Computed values

Au2Be(001) slab [I4/mmm]
functional: DFT-r2SCAN
work function φ: 4.98 eV

Ti4CN2 [Cmmm]
functional: DFT-r2SCAN
mean atomic volume: 11.0 Å3/atom

GdY3O6 [Ia-3]
functional: DFT-r2SCAN
shear modulus μ: 64 GPa
elastic modulus: 169 GPa

NiPS [Pbcn], temperature: 300, mass of: Ni, mass: 106.4
functional: Boltzmann equation in r2SCAN+rVV10, with Ni's mass set to 106.4
orientation-averaged phonon thermal conductivity at 300 K from the Boltzmann transport equation using r²SCAN and a modified mass for one element: 17.30 W/m·K
r2SCAN Boltzmann-transport lattice thermal conductivity κl along the best-conducting direction at 300 K after mass substitution on one element: 27.01 W/m·K
lowest directional κL at 300 K (r2SCAN, phonon BTE, mass of one element altered): 1.35 W/m·K
κL,max/κL,min at 300 K (r²SCAN, BTE, mass of one element modified): 19.97
r2SCAN BTE isotope-pure κph at T = 300 K, averaged over directions, with one element assigned a different mass: 17.95 W/m·K
average phonon linewidth-to-frequency ratio at 300 K from the r2SCAN Boltzmann transport equation with the mass of one element modified: 0.61 %